Computed values

| Formula | Symmetry | Functional | Result |
|---|---|---|---|
| BaCuF4 | I4/mcm, No. 140 | r2SCAN | hole eff. mass (ab plane) 14 m₀ |
| SrCoSeO6 | C2, No. 5 | r²SCAN+U | m* of holes at 16° from the normal to (100) 2.3 m₀; hole effective mass at 16° from the c axis 4.7 m₀; effective hole mass parallel to b 5.4 m₀ |
| beryllium imide | P4/nmm, No. 129 | r²SCAN+rVV10 | hole eff. mass (ab plane) 0.98 m₀; hole mass parallel to the c-axis 4.2 m₀ |
| Co3VSe4 | R3m, No. 160 | r2SCAN | hole eff. mass (ab plane) 5.2 m₀; hole mass parallel to the c-axis 4.5 m₀ |
| AcFe2PaO8 | I-4m2, No. 119 | r²SCAN+U | hole eff. mass (ab plane) 1.1 m₀; hole mass parallel to the c-axis 5.0 m₀ |
| Ag2ZnF5 | Cc, No. 9 | r2SCAN | hole effective mass at 20° from [10−1] 6.1 m₀; effective hole mass parallel to b 9.7 m₀; hole effective mass at 8° from [101] 15 m₀ |
| CaVF4 | C2/c | r²SCAN+U | effective hole mass parallel to b 26 m₀; hole effective mass at 2° from the c axis 28 m₀ |
| C10H12F8 | P2_1/c, No. 14 | r²SCAN+rVV10 | effective hole mass parallel to b 2.9 m₀; hole mass parallel to the c-axis 3.4 m₀; mh* (⊥ bc plane) 26 m₀ |
| K2UTeO7 | P2_1/c, No. 14 | r2SCAN | hole effective mass mh* at 11° from the (001) normal 4.2 m₀; effective hole mass parallel to b 9.0 m₀; hole effective mass at 11° from the a axis 16 m₀ |
| NaSn(BF4)F2 | P1, No. 1 | r2SCAN | hole effective mass at 6° from the a axis 1.8 m₀; hole mass mh at 9° off the b-axis 3.1 m₀ |
| C13H10BrN3O2 | P-1, No. 2 | r²SCAN+rVV10 | hole mass mh at 18° off the b-axis 4.0 m₀; hole effective mass at 3° from the a axis 12 m₀; hole effective mass mh* at 2° from the (001) normal 27 m₀ |
| RbPbP | P3m1, No. 156 | r²SCAN+rVV10 | hole eff. mass (ab plane) 0.96 m₀; hole mass parallel to the c-axis 0.30 m₀ |
| CaAcAlS4 | P2_1/m, No. 11 | r2SCAN | effective hole mass parallel to b 0.35 m₀; hole effective mass at 18° from [101] 2.9 m₀; hole effective mass at 6° from [10−1] 4.6 m₀ |
| Cs2LuF5 | C2/m, No. 12 | r2SCAN | effective hole mass parallel to b 43 m₀ |
| GdWO4Cl | C2/m, No. 12 | r2SCAN | hole mass parallel to the c-axis 0.61 m₀ |
| Sr3CaPu2N6 | C2/m, No. 12 | r2SCAN | hole effective mass mh* at 2° from the (001) normal 0.63 m₀; effective hole mass parallel to b 1.2 m₀; hole effective mass at 2° from the a axis 2.6 m₀ |
| AgH2As3O9 | P-1, No. 2 | r2SCAN | hole effective mass at 10° from [11−1] 7.9 m₀; hole effective mass at 27° from [011] 15 m₀; hole effective mass at 19° from [101] 41 m₀ |
| β-copper tetraborate | - | r2SCAN | effective hole mass parallel to b 3.2 m₀; hole mass parallel to the c-axis 40 m₀ |
| CeCuS2 | P2_1/c, No. 14 | r2SCAN | out-of-plane hole effective mass (⊥ ab) 4.4 m₀; mh* (∥ a) 22 m₀; effective hole mass parallel to b 31 m₀ |
| GeNb2O6 | R3 | r2SCAN | hole eff. mass (ab plane) 12 m₀; hole mass parallel to the c-axis 5.6 m₀ |
| PaHTeSe | R3m, No. 160 | r²SCAN+rVV10 | hole eff. mass (ab plane) 1.7 m₀; hole mass parallel to the c-axis 0.76 m₀ |
| TlAg2PO4 | I222 | r2SCAN | effective hole mass parallel to b 0.81 m₀; hole mass parallel to the c-axis 1.6 m₀; mh* (∥ a) 2.7 m₀ |
| CoInTiTe3 | P2_1/m, No. 11 | r²SCAN+rVV10 | m* of holes at 3° from the normal to (100) 0.44 m₀; effective hole mass parallel to b 0.61 m₀; hole effective mass at 3° from the c axis 1.2 m₀ |
| Na2VPN4 | I-4, No. 82 | r2SCAN | hole eff. mass (ab plane) 2.7 m₀; hole mass parallel to the c-axis 3.4 m₀ |